First-principles data

When COOH* dissociation into CO* and OH* on Mo(321) is calculated with r²SCAN+rVV10//rev-vdW-DF2 (remark: not checked against measurements), the energy of reaction with all species adsorbed separately is -1.75 eV.
When the reaction [C4H7O]* + Ru(chd)(CO)3 → [C4H7O]Ru(chd)(CO)2* + CO (Ru(chd)(CO)3 = tricarbonyl(1,3-cyclohexadiene)ruthenium) at a full inhibitor layer of butanal (bound by butanal → C4H7O* + ½ H2; 3.8 per nm²), less one molecule per cell, on clean (0001) surface of ruthenium (1.57 nm² cell) is calculated with r²SCAN+rVV10 (remark: not checked against measurements; a spectator ligand has slipped on or left its metal), the final-state energy with products adsorbed, relative to reactants at infinite separation is -1.21 eV and the reaction energy between isolated reactants and isolated products is -1.00 eV.
We ran rev-vdW-DF2//r²SCAN+rVV10 on the etch step (*O)2SiF2 + COF2(g) → (*O)SiF3 + *OCOF (COF2 breaking the Si-O back bond) on α-quartz SiO2(0001) with 9.7 geminal silanols per nm² (1.44 nm² cell) (remark: not checked against measurements; other bonds change too) and found that its energy change on forming the product from the separated reactants at the most favourable site identified is 0.41 eV.